DFT results

formula  case  theory  remark  principal ¹⁷⁷Hf hyperfine value (smallest in size) [MHz]  principal ¹⁷⁷Hf hyperfine value (middle in size) [MHz]  principal ¹⁷⁷Hf hyperfine value (largest in size) [MHz]
baddeleyite-type HfO2  C(O)-V(O), charge +1, spin 1/2, on the O site with 4 Hf at a mean 2.20 Å and the O site with 3 Hf at a mean 2.08 Å, about C1 symmetry, nucleus: Hf with 6 O at 2.05 to 2.23 Å and 1 C at 2.34 Å, 2.34 Å from the atom with the most spin  HSE06  this charge is never the stable one; the isotropic part lacks core polarization  68.1  69.3  106